DFT results

At the r2SCAN-D4/SMD//B3LYP-D4 level, the aqueous cleavage of the Si-N bond of Si(NH2)3-NHSi(OH)3 (a cluster model of silicon nitride) by HF2⁻ (3 further explicit waters, etchant at 1 mol/L, associative path) (remark: this method missed its lab check) shows a Gibbs free energy of the reactant complex relative to the separated reactants at 25 °C of -14.0 kJ/mol, a relative Gibbs energy of TS1 (Si-F formation, 25 °C, separated reactants taken as zero) of 11.3 kJ/mol, a Gibbs free energy of the first intermediate (adduct) relative to the separated reactants at 25 °C of -35.1 kJ/mol, a ΔG‡ of TS2 (2 H transfers) measured from the separated reactants at 25 °C of 1.4 kJ/mol, a Gibbs free energy change from the separated reactants to the second intermediate, an adduct, at 25 °C of -29.8 kJ/mol and a Gibbs free energy of TS3 (H transfer) relative to the separated reactants at 25 °C of -18.6 kJ/mol.
At the r2SCAN with semicore states level, an O atom (bonded to 2 In, 1 Ga and 1 Zn at 1.82 to 2.54 Å) in InGaZnO4 in a low-density amorphous state at 4.75 g/cm³ (pristine, quenched model 4) (remark: such values missed their lab check; a learned potential made the glass) shows an electric quadrupole coupling constant C_Q of the O-17 nucleus of 4.36 MHz.
At the rev-vdW-DF2 level, Pt_Mo with adjacent adsorbed H in monolayer 2H-MoS2 without substrate (remark: not checked against measurements) shows a formation energy when neutral (from fcc Pt, H2 gas and bcc Mo) of 4.41 eV.
At the ωB97M-V//r2SCAN+rVV10 level, the reaction O-Hf(C5H5)(NMe2)2* + H → O-Hf(C5H5)(NMe2)* + HNMe2 (ligand's removal by a hydrogen atom; following O-H* + HfCp(NMe2)3 → O-Hf(C5H5)(NMe2)2* + HNMe2; the grafted Hf is bonded to one O of the surface) on α-cristobalite SiO2(101) surface with a single-silanol density of 4.9 nm⁻² (1.63 nm² supercell) (remark: not checked against measurements; other bonds change too) shows an E_a,rev (from adsorbed products) of 1.47 eV and an overall barrier height, largest energy difference between any state and a later, higher one, counting desorption of 1.19 eV.
According to DLPNO-CCSD(T)/CBS//B3LYP-D4 plus ωB97M-V/SMD solvation, NH3 + Ge(OH)3(OGe(OH)3) → Ge(OH)3(NH2) + Ge(OH)4 (in water) (pure water as a continuum only, non-dissociated solutes at 1 mol/L) (remark: checked against only a few measurements) has a free energy of reaction ΔG_r (T = 25 °C) of 14.8 kJ/mol.
According to r2SCAN+rVV10, a top Al atom (originally bonded to 5 F) carrying 2 HCOO (the surface has 2 F fewer) on α-AlF3(01-12) at its fivefold site (1.92 nm² cell) (remark: a state may be metastable) has an atomic charge of Al from Bader analysis of 2.65 e, a total ligand charge from Bader analysis of -1.69 e, a displacement of the Al atom toward the vacuum of 0.21 Å, a shortest aluminum–surface bond length of 1.78 Å and a remaining back-bond count of the Al atom to the surface of 4.
At the r2SCAN+rVV10 level, the reaction C4H10N* → C4H8 + NH2* at a full inhibitor layer of butylamine (bound by BuNH2 → C4H10N* + ½ H2; 5.9 per nm²) on bare Mo(110) slab (surface cell area 1.54 nm²) shows a r(H–N) for the bond formed, product structure of 1.02 Å.
At the r2SCAN+rVV10//rev-vdW-DF2 level, RuCl2(CO) adsorbed on Ru(0001) precovered with 4.9 I per nm² (1.02 nm² cell) (remark: the same calculation in rev-vdW-DF2 missed its lab check on clean surfaces) shows a formation energy (reference states: Ru(s), CH4(g), H2O(g), HCl(g), H2(g)) of 0.08 eV.
According to r2SCAN+rVV10, the reaction O-H* + HfCl4 → O-HfCl3* + HCl at a full inhibitor layer of bis(dimethylamino)dimethylsilane (bound by SiMe2(NMe2)2 + H* → SiC4H12N* + C2H7N; 1.7 per nm²), less one molecule per cell, on a-HfO2 (6.7 OH/nm²) (surface cell area 1.19 nm²) (remark: not checked against measurements; from a constrained structure, not a true saddle; one patch of a glass that a learned potential made; the true top may be higher) has a transition-state energy referenced to the reactants at infinite separation of -1.32 eV, an activation energy from the adsorbed state of 0.83 eV and an increase in TS energy caused by the inhibitor, relative to the uninhibited surface, each at its best site of 0.32 eV.
According to r2SCAN-D4//ωB97X-D3(BJ), gaseous Bi(SiH3) (name: (silyl)bismuth) (remark: not checked against measurements) has an IE_v of 7.88 eV, an adiabatic IE of 7.73 eV, a vertical electron affinity of 1.46 eV, an EA_ad of 1.56 eV and a vertical detachment energy (VDE) of the anion of 1.61 eV.
According to optB88-vdW//rev-vdW-DF2, the AlH(CH3)2Cl + Rh(CO)2 → Al(CH3)2Cl + RhH(CO)2 reaction with all species adsorbed on Al/Rh-terminated RhAl(110) (remark: the same calculation in rev-vdW-DF2 missed its lab check; a bond is so stretched that an adsorbate may be little more than its pieces; the saddle has no imaginary mode on a rigid slab; the barrier may be far too high, as the path may not begin at the reactant's lowest pose) has a reaction barrier referenced to the separately adsorbed reactants of 0.87 eV.
According to scalar-relativistic Hartree-Fock, an isolated pair of neutral Cu and Pt atoms (lowest electronic state found, relative to the separate atoms) (remark: not checked against measurements) has an interaction energy at a separation of 0.35 Å of 7919.4 eV, an interaction energy at a separation of 0.4 Å of 5373.1 eV, an interaction energy at a separation of 0.45 Å of 3777.1 eV, an interaction energy at a separation of 0.5 Å of 2718.4 eV, an interaction energy at a separation of 0.6 Å of 1433.1 eV and an interaction energy at a separation of 0.7 Å of 778.5 eV.
At the HSE06 (partly with r2SCAN force constants) + T-matrix and Boltzmann transport level, an interstitial P atom (P_i) in AlN (aluminum nitride) (q = -1, n_def = 1 × 10²⁰ cm⁻³, no scattering by free carriers) (remark: the same calculation in r2SCAN missed its lab check on dopants that give free carriers; the defect's scattering is probably a little low) shows an average phonon-defect scattering rate at 2 THz of 10 ns⁻¹, an average phonon-defect scattering rate at 3 THz of 330 ns⁻¹, an average phonon-defect scattering rate at 4 THz of 200 ns⁻¹, an average phonon-defect scattering rate at 6 THz of 180 ns⁻¹, an average phonon-defect scattering rate at 8 THz of 170 ns⁻¹ and an average phonon-defect scattering rate at 12 THz of 170 ns⁻¹.
At the transition-state theory on r2SCAN+rVV10 level, the etch step (*Ge)2GeCl2 + HCl(g) → (*Ge)GeCl3 + *GeH (HCl breaking the Ge-Ge back bond; once the site has reacted with 1 Cl2) on Si0.5Ge0.5(100)(2×1) with one Cl per dimer atom (at a site where one Ge atom starts bonded to Cl at 2.14, Cl at 2.25, Ge at 2.43, Ge at 2.53 Å, 1.22 nm² cell) (remark: this method missed its lab check on barriers; includes the strain of a crowded layer; one random arrangement of the alloy) shows a log10 of the reaction rate per free site (s⁻¹) from the gas at 1 Torr and 25 °C of -13.1, a log10 of the reaction rate per free site (s⁻¹) from the gas at 1 Torr and 250 °C of -6.0, a log10 of the reaction rate per free site (s⁻¹) from the gas at 1 Torr and 600 °C of -2.1, a lg(k/s⁻¹) at 25 °C, reactant already adsorbed of -8.3, a lg(k/s⁻¹) at 250 °C, reactant already adsorbed of 0.5 and a lg(k/s⁻¹) at 600 °C, reactant already adsorbed of 5.2.
According to r2SCAN, an In atom (neighbours O at 2.04, 2.08, 2.19 and 2.20 Å; nearest metal Zn at 3.01 Å; 1.9 Å from the defect) with the most spin in its sphere at an O vacancy (charge +1; the missing O was bonded to 4 In; nearest metals In at 1.9 Å, In at 2.2 Å, In at 2.3 Å, In at 2.4 Å and Ga at 3.4 Å) in amorphous InGaZnO_x (In/Ga/Zn molar ratio 3/1/2) (remark: a learned potential made the glass; it may ionize in a larger cell) has a N_s↑ − N_s↓ in the atom's PAW sphere of 0.086 electrons, a p contribution to the atom's net spin in its projector augmented-wave (PAW) sphere of 0.070 electrons and a d contribution to the atomic spin moment inside the PAW sphere of 0.008 electrons.
According to r2SCAN, a free-standing (111) nanofilm (thickness 0.37 nm) of TiN (titanium mononitride) (No. 225) (3-atomic-layer slab, Ti termination on both surfaces, 300 K, current ∥ [1-21]) (remark: not checked against measurements; magnetic here, unlike the bulk, perhaps spuriously) has a ballistic conductance divided by width (G_b/W) of 5.90 G₀/nm, a Sharvin conductance per unit area of 1.25 ×10¹⁵ S/m², a Sharvin conductance per unit area relative to the bulk value of 0.972, an electrical conductivity normalized to the bulk value for the same constant relaxation time of 0.365 and a proportion of the ballistic conductance G_bal in the spin channel with the higher transmission of 50 %.